Computed values

When OH(ads) on Pt(111) is calculated with r2SCAN+rVV10//rev-vdW-DF2 (remark: the same calculation in rev-vdW-DF2 missed its lab check), the formation energy relative to H₂O(g) and H₂(g) is 0.51 eV.
In experiments on LaAu2Si2 (I4/mmm), a = 4.337, c = 10.18 Å (ThCr2Si2 type, X-ray powder diffraction). When LaAu2Si2 [I4/mmm] is calculated with DFT (r2SCAN), the unit-cell parameter a is 4.378 Å and the c-axis length is 10.223 Å.
We ran ωB97M-V//ωB97X-D3(BJ) on the gas-phase dissociation MgEt(OH)⁺ → MgEt⁺ + OH (remark: not checked against measurements) and found that its dissociation energy at 0 K is 2.81 eV.
We ran scalar-relativistic CCSD(T) on an isolated pair of neutral Sr and Os atoms (lowest electronic state found, spin-unrestricted) (remark: unlike r2SCAN's) and found that its N↑ − N↓ at 1.8 Å separation is 0.00.
We ran r2SCAN+rVV10 on a free-standing (100) film of 4 cation layers cut from polar orthorhombic (Pca21) Hf0.5Zr0.5O2 (polar axis c, Hf and Zr in alternate planes, with 2 × (O replaced by 2 F) on each face per 26 Å² cell) (remark: not checked against measurements) and found that its mean bond length of F bound to 1 cation (at the polarization's positive face) is 1.90 Å, its mean Bader charge of F bound to 1 cation (at the polarization's positive face) is -0.67 e, its mean M–(μ_2-F) bond distance on the face with positive bound charge is 2.09 Å, its mean QTAIM charge of F with 2 nearest-neighbour cations at the polarisation's positive face is -0.73 e, its mean M–(μ_3-O) bond distance on the face with positive bound charge is 2.12 Å and its mean QTAIM charge of O with 3 nearest-neighbour cations at the polarisation's positive face is -1.33 e.
When H₂O₂/a-InGaZnO₄, clean amorphous surface (0.86 intact molecules per nm²) is calculated with r2SCAN+rVV10 (remark: one small patch, and a learned potential made the glass; at best metastable, as a reacted form is lower in r2SCAN+rVV10), the length of the shortest adsorbate-to-surface O-Zn bond is 2.10 Å, the closest H···O hydrogen-bonding contact from adsorbate O-H to the acceptor O is 1.65 Å, the largest adsorption-induced change in O-H bond length is 0.038 Å and the largest Δr(O–O) upon adsorption is 0.002 Å.
We ran PBE0-D3(BJ)//ωB97X-D3(BJ) on the gas-phase dissociative electron attachment e⁻ + SiH2(PMe3) → SiH(PMe3)⁻ + H (remark: not checked against measurements) and found that its 0 K thermochemical limit for the reaction is 2.70 eV.
We ran scalar-relativistic r2SCAN on an isolated pair of neutral H and S atoms (lowest electronic state found, head-on collision, by centre-of-mass energy) (remark: not checked against measurements) and found that its r_min(E = 1000 eV) is 0.1177 Å and its r_min(E = 3000 eV) is 0.0543 Å.
We ran HISS on near-interface N vacancy in Al₂O₃/GaN(0001) (1.5 Å inside GaN from its Ga-polar (0001) interface with Al₂O₃ (interface 1), bonded to 4 Ga) (remark: one site in one model; one charge is only metastable; not converged with the cell's size; the same calculation in HSE06 missed its lab check) and found that its ε(-1/-2) − E_VBM, GaN is 4.79 eV, its ε(-1/-3) − E_VBM, GaN is 4.60 eV and its ε(-2/-3) − E_VBM, GaN is 4.42 eV.
When the elementary step SiClI₃* → SiClI₂* + I* on the Si-terminated (011) surface of MnP-type RhSi (axes b < a < c) is calculated with harmonic transition-state theory on rev-vdW-DF2 (remark: this method missed its lab check on barriers; a reactant or product has no intact minimum; further bonds break past the saddle), the log10 of the forward rate constant in s⁻¹ at 200 °C is 12.5, the log10 of the forward rate constant in s⁻¹ at 300 °C is 12.5, the log10 of the forward rate constant in s⁻¹ at 400 °C is 12.5 and the log10 of the reactive sticking probability at 300 °C is 0.0.
We ran scalar-relativistic MP2 on an isolated pair of neutral Ge and Nb atoms (lowest electronic state found, spin-unrestricted) (remark: unlike r2SCAN's) and found that its N↑ − N↓ at 1.8 Å separation is 1, its N↑ − N↓ at 2 Å separation is 1 and its N↑ − N↓ at 2.2 Å separation is 1.
We ran detailed balance with unit sticking on rev-vdW-DF2 on SiBr₂Cl₂ on Si-terminated C54-TiSi₂(111) (remark: this method missed its lab check on binding energies) and found that its log10(k_des/s⁻¹) at 200 °C is 12.9, its log10(k_des/s⁻¹) at 300 °C is 13.5 and its log10(k_des/s⁻¹) at 400 °C is 13.9.